DFT results

When silver on the gallium site in wurtzite GaN (space group P63mc, No. 186) (charge +1, spin 3/2, about C3v symmetry, nucleus: Ga with 4 N at 1.94 to 1.95 Å, 6.1 Å from the atom with the most spin, mean of 6 alike) is calculated with HSE06 (remark: the isotropic part lacks core polarization), the principal value of A(⁶⁹Ga) closest to zero is -1.79 MHz, the ⁶⁹Ga principal hyperfine coupling constant (second largest in magnitude) is -2.30 MHz and the largest-magnitude principal value of the ⁶⁹Ga hyperfine tensor is -2.39 MHz. When gallium on the silicon site paired with gallium on the silicon site in α-quartz SiO2 (charge -1, spin 1/2, about C1 symmetry, nucleus: Ga with 4 O at 1.77 to 1.92 Å, part of the defect, 1.92 Å from the atom with the most spin) is calculated with HSE06 (remark: the isotropic part lacks core polarization), the principal value of A(⁶⁹Ga) closest to zero is -64.9 MHz, the ⁶⁹Ga principal hyperfine coupling constant (second largest in magnitude) is -67.4 MHz and the largest-magnitude principal value of the ⁶⁹Ga hyperfine tensor is -70.4 MHz.